| Crystal | Symmetry | System | Theory | Remark | Result |
|---|---|---|---|---|---|
| magnesium oxide (MgO) | - | hafnium substituting for magnesium, +2 charge state, 1 × 10²⁰ defects per cm³, excluding phonon scattering by free carriers | PBEsol (partly with r2SCAN force constants) + T-matrix and Boltzmann transport | the same calculation in r2SCAN missed its lab check on dopants that give free carriers | average inverse relaxation time for phonon-defect scattering at 2 THz (mass term only) 9.9 ns⁻¹; average inverse relaxation time for phonon-defect scattering at 3 THz (mass term only) 400 ns⁻¹; average inverse relaxation time for phonon-defect scattering at 4 THz (mass term only) 200 ns⁻¹; average inverse relaxation time for phonon-defect scattering at 6 THz (mass term only) 46 ns⁻¹; average inverse relaxation time for phonon-defect scattering at 8 THz (mass term only) 25 ns⁻¹; average inverse relaxation time for phonon-defect scattering at 12 THz (mass term only) 20 ns⁻¹ |
| monoclinic gallium oxide | - | arsenic substituting for gallium, octahedral Ga site, +2 charge state, free-carrier scattering neglected, defect concentration 1×10²⁰ cm⁻³ | r2SCAN + T-matrix and Boltzmann transport | this method missed its lab check on dopants that give free carriers | average inverse relaxation time for phonon-defect scattering at 1.5 THz (mass term only) 0.0025 ns⁻¹; average inverse relaxation time for phonon-defect scattering at 2 THz (mass term only) 0.0095 ns⁻¹; average inverse relaxation time for phonon-defect scattering at 3 THz (mass term only) 0.054 ns⁻¹; average inverse relaxation time for phonon-defect scattering at 4 THz (mass term only) 0.44 ns⁻¹; average inverse relaxation time for phonon-defect scattering at 6 THz (mass term only) 0.47 ns⁻¹ |
| zinc-blende GaP | F-43m | O on P's site, charge -1, no free-carrier scattering, 1e20 defects/cm³ | r2SCAN + T-matrix and Boltzmann transport | this method missed its lab check on dopants that give free carriers | average inverse relaxation time for phonon-defect scattering at 0.5 THz (mass term only) 0.00041 ns⁻¹; average inverse relaxation time for phonon-defect scattering at 1 THz (mass term only) 0.0070 ns⁻¹; average inverse relaxation time for phonon-defect scattering at 1.5 THz (mass term only) 0.039 ns⁻¹; average inverse relaxation time for phonon-defect scattering at 2 THz (mass term only) 0.15 ns⁻¹; average inverse relaxation time for phonon-defect scattering at 3 THz (mass term only) 1.4 ns⁻¹ |
| tetragonal germanium dioxide | - | yttrium substituting for germanium, -1 charge state, 1 × 10²⁰ defects per cm³, excluding phonon scattering by free carriers | PBEsol (partly with r2SCAN force constants) + T-matrix and Boltzmann transport | the same calculation in r2SCAN missed its lab check on dopants that give free carriers; rough, as an atom is too loosely held to be harmonic | average inverse relaxation time for phonon-defect scattering at 1.5 THz (mass term only) 0.010 ns⁻¹; average inverse relaxation time for phonon-defect scattering at 2 THz (mass term only) 0.035 ns⁻¹; average inverse relaxation time for phonon-defect scattering at 3 THz (mass term only) 0.25 ns⁻¹; average inverse relaxation time for phonon-defect scattering at 4 THz (mass term only) 1.7 ns⁻¹; average inverse relaxation time for phonon-defect scattering at 6 THz (mass term only) 4.7 ns⁻¹; average inverse relaxation time for phonon-defect scattering at 8 THz (mass term only) 2.6 ns⁻¹ |
| m-hafnium oxide | - | calcium substituting for hafnium, -2 charge state, 1 × 10²⁰ defects per cm³, excluding phonon scattering by free carriers | r2SCAN + T-matrix and Boltzmann transport | this method missed its lab check on dopants that give free carriers; the host's anharmonic force constants fit less well than usual | average inverse relaxation time for phonon-defect scattering at 1.5 THz (mass term only) 0.62 ns⁻¹; average inverse relaxation time for phonon-defect scattering at 2 THz (mass term only) 1.9 ns⁻¹; average inverse relaxation time for phonon-defect scattering at 3 THz (mass term only) 11 ns⁻¹; average inverse relaxation time for phonon-defect scattering at 4 THz (mass term only) 36 ns⁻¹; average inverse relaxation time for phonon-defect scattering at 6 THz (mass term only) 50 ns⁻¹; average inverse relaxation time for phonon-defect scattering at 8 THz (mass term only) 23 ns⁻¹ |
| bixbyite In2O3 | Ia-3 | K on In's site, S6-symmetric In site, charge -2, no free-carrier scattering, 1e20 defects/cm³ | PBEsol (partly with r2SCAN force constants) + T-matrix and Boltzmann transport | the same calculation in r2SCAN missed its lab check on dopants that give free carriers; rough, as an atom is too loosely held to be harmonic | average inverse relaxation time for phonon-defect scattering at 0.5 THz (mass term only) 0.0073 ns⁻¹; average inverse relaxation time for phonon-defect scattering at 1 THz (mass term only) 0.11 ns⁻¹; average inverse relaxation time for phonon-defect scattering at 1.5 THz (mass term only) 0.54 ns⁻¹; average inverse relaxation time for phonon-defect scattering at 2 THz (mass term only) 1.8 ns⁻¹; average inverse relaxation time for phonon-defect scattering at 3 THz (mass term only) 14 ns⁻¹; average inverse relaxation time for phonon-defect scattering at 4 THz (mass term only) 31 ns⁻¹ |
| aluminum nitride (AlN) | - | platinum substituting for aluminum, 1E20 defects/cm3 of charge -3, Pt relaxes away from the ideal site, phonon scattering by carriers not included | PBEsol (partly with r2SCAN force constants) + T-matrix and Boltzmann transport | the same calculation in r2SCAN missed its lab check on dopants that give free carriers | average inverse relaxation time for phonon-defect scattering at 2 THz (mass term only) 11 ns⁻¹; average inverse relaxation time for phonon-defect scattering at 3 THz (mass term only) 270 ns⁻¹; average inverse relaxation time for phonon-defect scattering at 4 THz (mass term only) 380 ns⁻¹; average inverse relaxation time for phonon-defect scattering at 6 THz (mass term only) 70 ns⁻¹; average inverse relaxation time for phonon-defect scattering at 8 THz (mass term only) 65 ns⁻¹; average inverse relaxation time for phonon-defect scattering at 12 THz (mass term only) 73 ns⁻¹ |
| zinc-blende InP | F-43m | Ge on P's site, charge -1, no free-carrier scattering, 1e20 defects/cm³ | PBEsol (partly with r2SCAN force constants) + T-matrix and Boltzmann transport | the same calculation in r2SCAN missed its lab check on dopants that give free carriers | average inverse relaxation time for phonon-defect scattering at 0.5 THz (mass term only) 0.0080 ns⁻¹; average inverse relaxation time for phonon-defect scattering at 1 THz (mass term only) 0.20 ns⁻¹; average inverse relaxation time for phonon-defect scattering at 1.5 THz (mass term only) 2.9 ns⁻¹; average inverse relaxation time for phonon-defect scattering at 2 THz (mass term only) 4.4 ns⁻¹; average inverse relaxation time for phonon-defect scattering at 3 THz (mass term only) 0.56 ns⁻¹ |
| zincblende boron phosphide | F-43m | tantalum substituting for boron, 1E20 defects/cm3 of charge +2, Ta relaxes away from the ideal site, phonon scattering by carriers not included | r2SCAN + T-matrix and Boltzmann transport | this method missed its lab check on dopants that give free carriers | average inverse relaxation time for phonon-defect scattering at 1.5 THz (mass term only) 1.4 ns⁻¹; average inverse relaxation time for phonon-defect scattering at 2 THz (mass term only) 6.4 ns⁻¹; average inverse relaxation time for phonon-defect scattering at 3 THz (mass term only) 140 ns⁻¹; average inverse relaxation time for phonon-defect scattering at 4 THz (mass term only) 690 ns⁻¹; average inverse relaxation time for phonon-defect scattering at 6 THz (mass term only) 79 ns⁻¹; average inverse relaxation time for phonon-defect scattering at 8 THz (mass term only) 70 ns⁻¹ |
| gallium nitride (GaN) | - | tin substituting for gallium, +1 charge state, 1 × 10²⁰ defects per cm³, excluding phonon scattering by free carriers | r2SCAN + T-matrix and Boltzmann transport | this method missed its lab check on dopants that give free carriers | average inverse relaxation time for phonon-defect scattering at 1 THz (mass term only) 0.024 ns⁻¹; average inverse relaxation time for phonon-defect scattering at 1.5 THz (mass term only) 0.13 ns⁻¹; average inverse relaxation time for phonon-defect scattering at 2 THz (mass term only) 0.50 ns⁻¹; average inverse relaxation time for phonon-defect scattering at 3 THz (mass term only) 4.8 ns⁻¹; average inverse relaxation time for phonon-defect scattering at 4 THz (mass term only) 39 ns⁻¹; average inverse relaxation time for phonon-defect scattering at 6 THz (mass term only) 21 ns⁻¹ |
| aluminum antimonide (AlSb) | - | nitrogen substituting for antimony, charge q = 0, n_def = 1×10²⁰ cm⁻³ | HSE06 (partly with r2SCAN force constants) + T-matrix and Boltzmann transport | the same calculation in r2SCAN missed its lab check | average inverse relaxation time for phonon-defect scattering at 0.5 THz (mass term only) 0.046 ns⁻¹; average inverse relaxation time for phonon-defect scattering at 1 THz (mass term only) 0.73 ns⁻¹; average inverse relaxation time for phonon-defect scattering at 1.5 THz (mass term only) 4.1 ns⁻¹; average inverse relaxation time for phonon-defect scattering at 2 THz (mass term only) 16 ns⁻¹; average inverse relaxation time for phonon-defect scattering at 3 THz (mass term only) 72 ns⁻¹ |
| 4H-silicon carbide | P6_3mc | calcium substituting for carbon, 4H polytype, hexagonal (h) C site, charge -1, 1 unpaired electron, Ca relaxed off the site, no free-carrier scattering, 1e20 defects/cm³ | r2SCAN + T-matrix and Boltzmann transport | this method missed its lab check on dopants that give free carriers; leaves out scattering by the defect's spin or reorientation; rough, as an atom is too loosely held to be harmonic; its structure depends on the supercell's size | average inverse relaxation time for phonon-defect scattering at 2 THz (mass term only) 0.075 ns⁻¹; average inverse relaxation time for phonon-defect scattering at 3 THz (mass term only) 0.42 ns⁻¹; average inverse relaxation time for phonon-defect scattering at 4 THz (mass term only) 1.5 ns⁻¹; average inverse relaxation time for phonon-defect scattering at 6 THz (mass term only) 13 ns⁻¹; average inverse relaxation time for phonon-defect scattering at 8 THz (mass term only) 70 ns⁻¹; average inverse relaxation time for phonon-defect scattering at 12 THz (mass term only) 29 ns⁻¹ |
| germanium (Ge) | - | substitutional oxygen, 1×10²⁰ defects per cm³, -1 charge state, spin 1/2, O relaxed to an interstitial-like position next to its vacated site, excluding scattering by free carriers | PBEsol (partly with r2SCAN force constants) + T-matrix and Boltzmann transport | the same calculation in r2SCAN missed its lab check on dopants that give free carriers; leaves out scattering by the defect's spin or reorientation; from a small supercell, whose images affect the defect strongly; the host's gap nearly or wholly closes in this functional; rough, as an atom is too loosely held to be harmonic; the force constants are rough; sensitive to a small gap between the defect's levels | average inverse relaxation time for phonon-defect scattering at 0.5 THz (mass term only) 0.0083 ns⁻¹; average inverse relaxation time for phonon-defect scattering at 1 THz (mass term only) 0.14 ns⁻¹; average inverse relaxation time for phonon-defect scattering at 1.5 THz (mass term only) 0.93 ns⁻¹; average inverse relaxation time for phonon-defect scattering at 2 THz (mass term only) 5.5 ns⁻¹; average inverse relaxation time for phonon-defect scattering at 3 THz (mass term only) 28 ns⁻¹; average inverse relaxation time for phonon-defect scattering at 4 THz (mass term only) 7.0 ns⁻¹ |
| cubic aluminum phosphide | - | zirconium substituting for aluminum, +1 charge state, 1 × 10²⁰ defects per cm³, excluding phonon scattering by free carriers | r2SCAN + T-matrix and Boltzmann transport | this method missed its lab check on dopants that give free carriers | average inverse relaxation time for phonon-defect scattering at 1 THz (mass term only) 0.22 ns⁻¹; average inverse relaxation time for phonon-defect scattering at 1.5 THz (mass term only) 1.5 ns⁻¹; average inverse relaxation time for phonon-defect scattering at 2 THz (mass term only) 8.2 ns⁻¹; average inverse relaxation time for phonon-defect scattering at 3 THz (mass term only) 170 ns⁻¹; average inverse relaxation time for phonon-defect scattering at 4 THz (mass term only) 76 ns⁻¹; average inverse relaxation time for phonon-defect scattering at 6 THz (mass term only) 48 ns⁻¹ |
| indium nitride (InN) | - | antimony substituting for indium, +2 charge state, 1 × 10²⁰ defects per cm³, excluding phonon scattering by free carriers | PBEsol (partly with r2SCAN force constants) + T-matrix and Boltzmann transport | the same calculation in r2SCAN missed its lab check on dopants that give free carriers; the host's gap nearly or wholly closes in this functional | average inverse relaxation time for phonon-defect scattering at 0.5 THz (mass term only) 8e-05 ns⁻¹; average inverse relaxation time for phonon-defect scattering at 1 THz (mass term only) 0.0014 ns⁻¹; average inverse relaxation time for phonon-defect scattering at 1.5 THz (mass term only) 0.0079 ns⁻¹; average inverse relaxation time for phonon-defect scattering at 2 THz (mass term only) 0.034 ns⁻¹; average inverse relaxation time for phonon-defect scattering at 3 THz (mass term only) 0.30 ns⁻¹; average inverse relaxation time for phonon-defect scattering at 4 THz (mass term only) 0.34 ns⁻¹ |
| cubic boron arsenide | F-43m | silicon substituting for arsenic, -1 charge state, 1 × 10²⁰ defects per cm³, excluding phonon scattering by free carriers | r2SCAN + T-matrix and Boltzmann transport | this method missed its lab check on dopants that give free carriers | average inverse relaxation time for phonon-defect scattering at 1.5 THz (mass term only) 0.083 ns⁻¹; average inverse relaxation time for phonon-defect scattering at 2 THz (mass term only) 0.26 ns⁻¹; average inverse relaxation time for phonon-defect scattering at 3 THz (mass term only) 1.3 ns⁻¹; average inverse relaxation time for phonon-defect scattering at 4 THz (mass term only) 4.9 ns⁻¹; average inverse relaxation time for phonon-defect scattering at 6 THz (mass term only) 33 ns⁻¹; average inverse relaxation time for phonon-defect scattering at 8 THz (mass term only) 53 ns⁻¹ |
| indium gallium zinc oxide (ZnInGaO4) | R3m | magnesium substituting for indium, ordered cell, defect charge +1, defect density 1e20 cm⁻³, scattering by free carriers not included | r2SCAN + T-matrix and Boltzmann transport | this method missed its lab check on dopants that give free carriers; the real, disordered material conducts heat much less well | average inverse relaxation time for phonon-defect scattering at 0.5 THz (mass term only) 0.0093 ns⁻¹; average inverse relaxation time for phonon-defect scattering at 1 THz (mass term only) 0.13 ns⁻¹; average inverse relaxation time for phonon-defect scattering at 1.5 THz (mass term only) 0.67 ns⁻¹; average inverse relaxation time for phonon-defect scattering at 2 THz (mass term only) 1.5 ns⁻¹; average inverse relaxation time for phonon-defect scattering at 3 THz (mass term only) 12 ns⁻¹; average inverse relaxation time for phonon-defect scattering at 4 THz (mass term only) 26 ns⁻¹ |
| zincblende boron nitride | - | magnesium substituting for boron, defect density 1e20 cm-3, +1 charge state, 2 unpaired spins, electron-phonon scattering not included | r2SCAN + T-matrix and Boltzmann transport | this method missed its lab check on dopants that give free carriers; leaves out scattering by the defect's spin or reorientation; rough, as its spin state depends on the k-points; sensitive to a small gap between the defect's levels | average inverse relaxation time for phonon-defect scattering at 3 THz (mass term only) 0.027 ns⁻¹; average inverse relaxation time for phonon-defect scattering at 4 THz (mass term only) 0.092 ns⁻¹; average inverse relaxation time for phonon-defect scattering at 6 THz (mass term only) 0.56 ns⁻¹; average inverse relaxation time for phonon-defect scattering at 8 THz (mass term only) 2.4 ns⁻¹; average inverse relaxation time for phonon-defect scattering at 12 THz (mass term only) 32 ns⁻¹; average inverse relaxation time for phonon-defect scattering at 16 THz (mass term only) 71 ns⁻¹ |
| silicon (Si) | - | substitutional erbium, 1E20 defects/cm3 of charge -1, Er relaxes away from the ideal site, phonon scattering by carriers not included | r2SCAN + T-matrix and Boltzmann transport | this method missed its lab check on dopants that give free carriers; rough, as an atom is too loosely held to be harmonic | average inverse relaxation time for phonon-defect scattering at 1 THz (mass term only) 0.84 ns⁻¹; average inverse relaxation time for phonon-defect scattering at 1.5 THz (mass term only) 6.9 ns⁻¹; average inverse relaxation time for phonon-defect scattering at 2 THz (mass term only) 57 ns⁻¹; average inverse relaxation time for phonon-defect scattering at 3 THz (mass term only) 220 ns⁻¹; average inverse relaxation time for phonon-defect scattering at 4 THz (mass term only) 80 ns⁻¹; average inverse relaxation time for phonon-defect scattering at 6 THz (mass term only) 71 ns⁻¹ |
| gallium arsenide (GaAs) | - | tellurium substituting for arsenic, +1 charge state, 1 × 10²⁰ defects per cm³, excluding phonon scattering by free carriers | PBEsol (partly with r2SCAN force constants) + T-matrix and Boltzmann transport | the same calculation in r2SCAN missed its lab check on dopants that give free carriers | average inverse relaxation time for phonon-defect scattering at 0.5 THz (mass term only) 0.0080 ns⁻¹; average inverse relaxation time for phonon-defect scattering at 1 THz (mass term only) 0.18 ns⁻¹; average inverse relaxation time for phonon-defect scattering at 1.5 THz (mass term only) 2.3 ns⁻¹; average inverse relaxation time for phonon-defect scattering at 2 THz (mass term only) 12 ns⁻¹; average inverse relaxation time for phonon-defect scattering at 3 THz (mass term only) 6.4 ns⁻¹; average inverse relaxation time for phonon-defect scattering at 4 THz (mass term only) 4.8 ns⁻¹ |
| diamond (carbon) | - | substitutional gallium, -1 charge state, 1 × 10²⁰ defects per cm³, excluding phonon scattering by free carriers | PBEsol (partly with r2SCAN force constants) + T-matrix and Boltzmann transport | the same calculation in r2SCAN missed its lab check on dopants that give free carriers | average inverse relaxation time for phonon-defect scattering at 4 THz (mass term only) 1.4 ns⁻¹; average inverse relaxation time for phonon-defect scattering at 6 THz (mass term only) 13 ns⁻¹; average inverse relaxation time for phonon-defect scattering at 8 THz (mass term only) 120 ns⁻¹; average inverse relaxation time for phonon-defect scattering at 12 THz (mass term only) 220 ns⁻¹; average inverse relaxation time for phonon-defect scattering at 16 THz (mass term only) 73 ns⁻¹; average inverse relaxation time for phonon-defect scattering at 24 THz (mass term only) 78 ns⁻¹ |
| indium arsenide (InAs) | - | tellurium substituting for arsenic, +1 charge state, 1 × 10²⁰ defects per cm³, excluding phonon scattering by free carriers | PBEsol (partly with r2SCAN force constants) + T-matrix and Boltzmann transport | the same calculation in r2SCAN missed its lab check on dopants that give free carriers; the host's gap nearly or wholly closes in this functional | average inverse relaxation time for phonon-defect scattering at 0.5 THz (mass term only) 0.017 ns⁻¹; average inverse relaxation time for phonon-defect scattering at 1 THz (mass term only) 0.68 ns⁻¹; average inverse relaxation time for phonon-defect scattering at 1.5 THz (mass term only) 5.8 ns⁻¹; average inverse relaxation time for phonon-defect scattering at 2 THz (mass term only) 2.9 ns⁻¹ |
| zinc-blende GeSi | F-43m | Ca on Si's site, ordered model, charge -2, Ca relaxed off the site, no free-carrier scattering, 1e20 defects/cm³ | PBEsol (partly with r2SCAN force constants) + T-matrix and Boltzmann transport | the same calculation in r2SCAN missed its lab check on dopants that give free carriers; from a small supercell, whose images affect the defect strongly; the real, disordered material conducts heat much less well; rough, as an atom is too loosely held to be harmonic | average inverse relaxation time for phonon-defect scattering at 0.5 THz (mass term only) 0.00033 ns⁻¹; average inverse relaxation time for phonon-defect scattering at 1 THz (mass term only) 0.0058 ns⁻¹; average inverse relaxation time for phonon-defect scattering at 1.5 THz (mass term only) 0.037 ns⁻¹; average inverse relaxation time for phonon-defect scattering at 2 THz (mass term only) 0.22 ns⁻¹; average inverse relaxation time for phonon-defect scattering at 3 THz (mass term only) 1.9 ns⁻¹; average inverse relaxation time for phonon-defect scattering at 4 THz (mass term only) 1.2 ns⁻¹ |
| wurtzite beryllium oxide | - | boron substituting for beryllium, +1 charge state, 1 × 10²⁰ defects per cm³, excluding phonon scattering by free carriers | PBEsol (partly with r2SCAN force constants) + T-matrix and Boltzmann transport | the same calculation in r2SCAN missed its lab check on dopants that give free carriers | average inverse relaxation time for phonon-defect scattering at 3 THz (mass term only) 0.0021 ns⁻¹; average inverse relaxation time for phonon-defect scattering at 4 THz (mass term only) 0.0068 ns⁻¹; average inverse relaxation time for phonon-defect scattering at 6 THz (mass term only) 0.038 ns⁻¹; average inverse relaxation time for phonon-defect scattering at 8 THz (mass term only) 0.15 ns⁻¹; average inverse relaxation time for phonon-defect scattering at 12 THz (mass term only) 1.0 ns⁻¹; average inverse relaxation time for phonon-defect scattering at 16 THz (mass term only) 0.97 ns⁻¹ |